wurtzite GaN (P63mc), Fe on Ga's site next to a vacancy of N, charge +3, spin 5/2, about C3v symmetry, nucleus: Ga with 4 N at 1.93 to 1.95 Å, 5.0 Å from the atom with the most spin, mean of 3 alike by HSE06 hybrid DFT => ⁶⁹Ga quadrupolar coupling constant CQ -8.28 MHz, EFG asymmetry parameter η 0.75, net spin within the atom's Voronoi cell 0.000 electrons